ZnBa2Ge2O7 (P-421m) / DFT (PBEsol) / electron effective mass m* 0.37 m_e
WHfO5 (Pmn21), -1% strain applied along the [001] axis / DFT (r2SCAN) / electron effective mass m* 0.81 m_e
Al8P7As (Cm), +2% biaxial strain in (010), no Poisson relaxation / GLLB-SC (remark: doubtful) / electron effective mass m* 0.23 m_e
NbTaAg2O6 (R3), +4.5% (0001) biaxial strain / optB86b-vdW / electron effective mass m* 0.82 m_e
FeMgPbH6 (F-43m), under 4 GPa / DFT (PBE) / electron effective mass m* 0.77 m_e
AlGaIn2O6 (R3) / DFT (PBEsol) / electron effective mass m* 0.22 m_e
ZnSiN2 (P21/c), -0.5% (001) biaxial strain / DFT (LDA) / electron effective mass m* 0.39 m_e
TiZrPb2O6 (P4/mmm) / DFT (PBE) (remark: doubtful) / electron effective mass m* 0.77 m_e
InSc3BN5 (R3m) / DFT (PBE) / electron effective mass m* 0.50 m_e
KAgPdBr4 (Pmmm) / DFT (PBE) / electron effective mass m* 0.73 m_e
CdThSe3 (Cmcm) / DFT (PBEsol) / electron effective mass m* 0.20 m_e
ZnMg2O3 (P-3m1), +1% strain applied along the [0001] axis / DFT (PBE) / electron effective mass m* 0.30 m_e
LiCuS (P63/mmc), +2% biaxial strain in the (0001) plane / LDA (VWN) / electron effective mass m* 0.13 m_e
Ti2ZrBa3O9 (Amm2) / DFT (r2SCAN) / electron effective mass m* 0.77 m_e
Hf2SrBaO6 (P4/mmm), sheared by +3% between the [110] and [001] axes / DFT (r2SCAN) (remark: doubtful: the result may have an error that comes from the set-up or the analysis) / electron effective mass m* 0.48 m_e
Ga4TeSe2S (P3m1) / PBE+D3(BJ) / electron effective mass m* 0.11 m_e
AsI3 (R-3), -1% strain applied along the [1-100] axis / DFT (LDA) / electron effective mass m* 0.63 m_e
Te2MoO9 (Cmmm) / DFT (LDA) / electron effective mass m* 0.37 m_e
RuO4 (C2/c), -0.75% (100) biaxial strain / r²SCAN+D3(BJ) / electron effective mass m* 2.33 m_e
Zr2AlKO6 (Amm2) / DFT (LDA) / electron effective mass m* 0.60 m_e
Ca2GeO4 (P21/c) / DFT (r2SCAN) / electron effective mass m* 0.45 m_e
Al3P2As (Imm2) / DFT (PBE) (remark: doubtful) / electron effective mass m* 0.33 m_e
Ge5SiN8 (R-3m), -2.4% strain applied along the [1-100] axis / rSCAN / electron effective mass m* 0.36 m_e
GaInN2 (Cm), +3% strain applied along the [100] axis / RPBE (remark: doubtful: the gap is so narrow that the bands may be inverted) / electron effective mass m* 0.05 m_e